β-cristobalite SiO2 in I-42d, no. 122 was studied in GGA-PBE, where its lowest optical phonon at the zone centre (negative if imaginary) equals 123.5 cm⁻¹, its mean electronic relative permittivity equals 2.199, its long-wavelength refractive index (mean over directions) equals 1.483 and its birefringence (extraordinary less ordinary index) equals 0.000. When SiO2 (amorphous, fused quartz) is measured, the refractive index is 1.46 (visible). When SiO2 (phase not stated) is measured, the electronic permittivity is 2.3 (square of refractive index). When SiO2 (quartz (amethyst), P3121) is measured, the size of the birefringence is 0.009 (single crystal).
Within GGA-PBE, Zr3Ti4N7 in R3m (+3% uniaxial strain along [0001]) is found to have a volume of 10.8 Å³ per atom.
Mg3MnO4 in C2/m, no. 12 was studied in r2SCAN meta-GGA, where its net moment equals 0.00 μB per atom.
ordered In0.5Ga0.5S in P-6m2, no. 187 (+4.5% (0001) biaxial strain) was studied in PBE+D3(BJ), where its volume equals 25.3 Å³ per atom.
HfPtSe4 in P2/m, no. 10 was studied in PET-MAD-S 1.6 (machine-learned potential) (remark: doubtful: it includes the strain energy of another functional's geometry), where its energy of formation equals -0.89 eV per atom.
Within DFT-LDA, Be2Hf2AlSb in P-6m2, no. 187 is found to have a density of states within about 0.2 eV of the Fermi level of 0.164 states/eV per atom.
Within DFT-LDA, K3P in P63/mmc is found to have a calculated smallest direct gap of 0.475 eV.
Within GGA-PBE, Be15Cr6Cu8 in Fm-3m is found to have a volume of 9.7 Å³ per atom.